Simulation summary

As₂BGa (space group P4̄m2, tetragonal) | MACE-MPA-0 (machine-learned potential) (remark: doubtful: the cell and its end members may not have kept one structure) | mixing enthalpy with respect to F4̄3m BAs and F4̄3m GaAs: 192.9 meV/atom